r2SCAN meta-GGA gives a Zn atom (bonded to 4 O at 1.92 to 2.07 Å) in non-crystalline In–Ga–Zn oxide with [In]:[Ga]:[Zn] = 2:1:2 (defect-free quenched configuration #6) (remark: such values missed their lab check; a learned potential made the glass) a quadrupole coupling C_Q of ⁶⁷Zn of -16.6 MHz and a field-gradient asymmetry η of 0.89.